DFT results

intermetallic CoFe (Cmmm, no. 65), +1.5% uniaxial strain along [100] by WC -> electronic density of states near the Fermi level (within about 0.2 eV) 0.899 states/eV per atom, Fermi-surface average of vF 3.636 10⁵ m/s, spin polarization P close to the Fermi level -60.52 %, largest local spin magnetic moment μ_spin 2.580 μB [measured: unstrained CoFe (Pm-3m): ordered moment 2.9 μB (for Fe)]
CuInSe2 (copper indium selenide) (R3m, no. 160), -0.75% biaxial strain in the (10-10) plane by DFT (PBE) -> electronic density of states near the Fermi level (within about 0.2 eV) 0.143 states/eV per atom, strain-induced change in total energy 0.745 meV/atom, average of the two in-plane principal stresses (tension taken as positive) -0.611 GPa, Fermi-surface average of vF 2.850 10⁵ m/s
intermetallic AgCuAl (Imm2, no. 44) by PBEsol+D3(BJ)+SOC (remark: doubtful: the k-mesh, or the interpolation on it, may be too coarse) -> electronic density of states near the Fermi level (within about 0.2 eV) 0.221 states/eV per atom, Fermi-surface average of vF 10.92 10⁵ m/s
ErSi2 (P6/mmm), +2% uniaxial strain along [0001] by WC (remark: doubtful) -> electronic density of states near the Fermi level (within about 0.2 eV) 4.803 states/eV per atom, Fermi-surface average of vF 0.540 10⁵ m/s
Ti2PtPdSi4 (titanium platinum palladium silicide) (Pm, no. 6), -3.6% biaxial strain in the (100) plane by revPBE -> electronic density of states near the Fermi level (within about 0.2 eV) 0.491 states/eV per atom
intermetallic GaCu2 (I4/mmm, no. 139) by DFT (PBE) -> electronic density of states near the Fermi level (within about 0.2 eV) 0.267 states/eV per atom, Fermi-surface average of vF 10.47 10⁵ m/s
ZrNbN2 (P4/mmm), +1.5% uniaxial strain along [100] by r2SCAN meta-GGA -> electronic density of states near the Fermi level (within about 0.2 eV) 0.455 states/eV per atom
TaAs (tantalum arsenide) (P-6m2, no. 187), +3% biaxial strain in the (0001) plane by DFT-LDA -> electronic density of states near the Fermi level (within about 0.2 eV) 0.169 states/eV per atom, Fermi-surface average of vF 3.866 10⁵ m/s, strain-induced change in total energy 22.80 meV/atom, average of the two in-plane principal stresses (tension taken as positive) 7.173 GPa
Hf3Bi2S3 (hafnium bismuth sulfide) (P-62m, no. 189) by DFT (PBEsol) -> electronic density of states near the Fermi level (within about 0.2 eV) 0.241 states/eV per atom
MnRh2Ge (Fm-3m), on the lattice of MnCo2Ge by LAK -> electronic density of states near the Fermi level (within about 0.2 eV) 0.239 states/eV per atom, Fermi-surface average of vF 6.475 10⁵ m/s, spin polarization P close to the Fermi level 71.42 %, largest local spin magnetic moment μ_spin 3.742 μB
Cd2SbCl (P3m1) by r2SCAN meta-GGA -> electronic density of states near the Fermi level (within about 0.2 eV) 0.205 states/eV per atom, Fermi-surface average of vF 5.983 10⁵ m/s
Pb2HfNbO6 (lead hafnium niobium oxide) (I4/m, no. 87) by DFT (PBE) -> electronic density of states near the Fermi level (within about 0.2 eV) 0.413 states/eV per atom
NbTiMoN3 (niobium titanium molybdenum nitride) (Amm2, no. 38), +0.8% biaxial strain in the (001) plane by optB88-vdW -> electronic density of states near the Fermi level (within about 0.2 eV) 0.115 states/eV per atom, strain-induced change in total energy 2.952 meV/atom, average of the two in-plane principal stresses (tension taken as positive) 5.755 GPa
Hf3Zr2N5 (hafnium zirconium nitride) (C2/m, no. 12), -3% uniaxial strain along [100] by r2SCAN meta-GGA -> electronic density of states near the Fermi level (within about 0.2 eV) 0.303 states/eV per atom, strain-induced change in total energy 11.59 meV/atom, tension-positive uniaxial stress -10.73 GPa
ZrTi3Si4 (zirconium titanium silicide) (Pm, no. 6) by r2SCAN meta-GGA -> electronic density of states near the Fermi level (within about 0.2 eV) 0.283 states/eV per atom
TaZr2N3 (tantalum zirconium nitride) (I4/mmm, no. 139), +4.5% uniaxial strain along [100] by r2SCAN+rVV10 -> electronic density of states near the Fermi level (within about 0.2 eV) 0.378 states/eV per atom